First-principles data

Sc₂BiSe (R-3m, #166), (10-10) face, 5.7 Å film / r2SCAN meta-GGA / mean distance to the closest neighbouring atom: 2.734 Å / separation of the film's two opposite outermost atomic planes: 5.996 Å / minimum atomic pair distance r_min: 2.509 Å